Calculated properties

TiV2O7 (Pa-3, cubic) by r²SCAN -> G 39 GPa, Young's modulus 97 GPa
Ba2Cd6Ge3 (P-62m, hexagonal) by r²SCAN -> G 31 GPa, Young's modulus 77 GPa
cubic perovskite SrNbO3 (Pm-3m, cubic) by r²SCAN -> G 90 GPa, Young's modulus 234 GPa
Cu2HgSiTe2S2 (C2) by r²SCAN+rVV10 -> G 26 GPa, Young's modulus 69 GPa
K3Ta12O31 (Pm, monoclinic) by r²SCAN -> G 88 GPa, Young's modulus 229 GPa
YMoN2 (C2/m, monoclinic) by r²SCAN -> G 150 GPa, Young's modulus 373 GPa
Nd2(CN2)NCl (Cmmm) by r²SCAN+rVV10 -> G 25 GPa, Young's modulus 70 GPa
Ag2BeGeO4 (Pc) by r²SCAN -> G 31 GPa, Young's modulus 86 GPa
Sr2Cd15Sn2 (R-3m, rhombohedral) by r²SCAN -> G 24 GPa, Young's modulus 63 GPa
La2SnO2 (I4/mmm) by r²SCAN -> G 32 GPa, Young's modulus 81 GPa
Nb5Se2 (I4/mmm, tetragonal) by r²SCAN+rVV10 -> G 29 GPa, Young's modulus 78 GPa
K3In3Bi2 (Cmcm, orthorhombic) by r²SCAN -> G 6 GPa, Young's modulus 16 GPa
ordered Ta0.3Nb0.7 (C2/m, monoclinic) by r²SCAN -> G 40 GPa, Young's modulus 111 GPa
bixbyite indium oxide (Ia-3, cubic) by r²SCAN+rVV10 -> G 64 GPa, Young's modulus 172 GPa; vs measured: In2O3 (phase not stated): Young's modulus = 160.03 GPa (film, 298 K, crystallised by plasma bombardment at -800 V bias, on glass, 30 nm indentation depth, nanoindentation)
Ca5Au2N4 (P4/ncc, tetragonal) by r²SCAN -> G 35 GPa, Young's modulus 90 GPa
AgZnCl3 (C2/c, monoclinic) by r²SCAN+rVV10 -> G 8 GPa, Young's modulus 22 GPa
RbRh2As2 (I4/mmm, tetragonal) by r²SCAN -> G 34 GPa, Young's modulus 83 GPa
inverse trirutile Cr2MoO6 by r²SCAN+U -> G 109 GPa, Young's modulus 282 GPa
Mn2Pd4AlSn (R-3m, rhombohedral) by r²SCAN -> G 45 GPa, Young's modulus 122 GPa
Ni4As3Se5 (R3, rhombohedral) by r²SCAN+rVV10 -> G 56 GPa, Young's modulus 141 GPa
Cu2GaBS4 (I-4) by r²SCAN -> G 50 GPa, Young's modulus 129 GPa
potassium tetraselenotungstate (K2WSe4) (Pnma, orthorhombic) by r²SCAN+rVV10 -> G 9 GPa, Young's modulus 23 GPa
FeB-type manganese monoboride (Pnma, orthorhombic) by r²SCAN -> G 194 GPa, Young's modulus 471 GPa
CsCdAsO4 (P2_1/m, monoclinic) by r²SCAN -> G 13 GPa, Young's modulus 35 GPa
GeSb4S7 (P-3m1) by r²SCAN+rVV10 -> G 24 GPa, Young's modulus 61 GPa
MnP-type PtGe (Pnma) by r²SCAN -> G 63 GPa, Young's modulus 167 GPa
Sc11Os4 (Fm-3m, cubic) by r²SCAN -> G 31 GPa, Young's modulus 84 GPa
GdSeF (P4/nmm, tetragonal) by r²SCAN -> G 51 GPa, Young's modulus 130 GPa
Ra2Mg(BO3)2 (R-3m, rhombohedral) by r²SCAN -> G 30 GPa, Young's modulus 81 GPa
Y3S4 (Cmmm) by r²SCAN -> G 45 GPa, Young's modulus 110 GPa
HfZn2Ga (P4/mmm) by r²SCAN+rVV10 -> G 80 GPa, Young's modulus 198 GPa
Cs2Cu2Sb2Se5 (P-1) by r²SCAN+rVV10 -> G 11 GPa, Young's modulus 28 GPa